{"compound": "FeAgGa", "space_group": "P4/nmm, No. 129", "method": "r2SCAN", "remark": "metallic, and in good metals electrons carry most of the heat", "Pugh's ratio B/G": 2.56, "longitudinal speed of sound [km s⁻¹]": 4.49, "S-wave velocity V_S [km s⁻¹]": 2.28, "average elastic wave velocity v_m [km s⁻¹]": 2.55, "T_D [K]": 311, "glass limit of κ_lat [W/mK]": 0.85}
{"compound": "Hf2Zr6Co3Au", "space_group": "C222, No. 21", "method": "r2SCAN", "E_f [eV atom⁻¹]": -0.2}
{"compound": "CuZn2", "space_group": "Cmcm, No. 63", "method": "r2SCAN", "stiffness matrix element C44 [GPa]": 50.0, "stiffness matrix element C55 [GPa]": 62.1, "stiffness matrix element C66 [GPa]": 50.5}
{"compound": "Co3CrO8", "space_group": "Cc, No. 9", "method": "r2SCAN+U", "energy separation to the next valence band of the same spin [eV]": 0.06}
{"compound": "La3Zn3Al8", "space_group": "Immm, No. 71", "method": "r2SCAN", "Fermi-level DOS projected onto La 5d orbitals (per eV per La atom)": 0.78, "Fermi-level DOS projected onto La 4f orbitals (per eV per La atom)": 0.080, "Fermi-level DOS projected onto Zn 3d orbitals (per eV per Zn atom)": 0.017, "Fermi-level DOS projected onto Al 3p orbitals (per eV per Al atom)": 0.22}
{"compound": "GaV4Te4Se4", "space_group": "F-43m, No. 216", "method": "HSE06", "theoretical lowest direct bandgap [eV]": 1.21}
{"compound": "CuMn5S8", "space_group": "F-43m, No. 216", "method": "r2SCAN", "density of states at the Fermi energy [per eV per atom]": 0.42}
{"compound": "Nb4NiGa", "space_group": "P4/mcc", "method": "r2SCAN", "nearest-neighbour Ga–Ga distance [Å]": 2.50, "nearest-neighbour Ni–Ni distance [Å]": 2.50, "shortest Nb–Ni distance [Å]": 2.61}